DFT-HSE06 predicts that ZrNi6Al (P4/mmm) has an incompressibility of 190 GPa.